We ran rev-vdW-DF2 on Si₃As₂Se₈ (space group Pccm, no. 49) and found that its ρ is 4.13 g/cc, its ΔE vs. competing phases is 94 meV/atom and its D(EF) is 0.18 per eV per atom.
We ran hybrid DFT (HSE06) on Al2WO6 (space group P42/mnm) and found that its atomic volume is 10 A^3/atom.